Within transition-state theory on optB88-vdW//r2SCAN+rVV10, the reaction O-H* + HfCl4 → O-HfCl3* + HCl at a full inhibitor layer of CF3C2H4SH (bound by CF3C2H4SH + OH* → C3H4SF3* + H2O; 3.3 per nm²) on OH-terminated amorphous HfO2 (6.7 OH nm⁻²) (1.19 nm² cell, gas at 10 Pa) (remark: not checked against measurements; one patch of a glass that a learned potential made; the separated products may be too high; with estimated vibrations) is found to have an Arrhenius activation energy for product desorption into the gas phase at 250 °C of 0.35 eV and a log10 of the first-order rate constant for desorption of the gaseous product in s⁻¹ at 250 °C of 10.8.
The reaction [C7H5O2]* + Ru(tmm)(CO)3 → [C7H5O2]Ru(tmm)(CO)2* + CO (Ru(tmm)(CO)3 = tricarbonyl(trimethylenemethane)ruthenium) at a full inhibitor layer of benzoic acid (bound by PhCOOH + OH* → C7H5O2* + H2O; 3.4 per nm²), less one molecule per cell, on amorphous SiO2 with 4.1 OH per nm² (1.45 nm² cell, gas at 10 Pa) was studied in transition-state theory on rev-vdW-DF2//r2SCAN+rVV10 (remark: not checked against measurements; one patch of a glass that a learned potential made; the slab has a lower form; with estimated vibrations), where its Arrhenius activation energy for product desorption into the gas phase at 250 °C equals 0.09 eV and its log10 of the first-order rate constant for desorption of the gaseous product in s⁻¹ at 250 °C equals 12.1.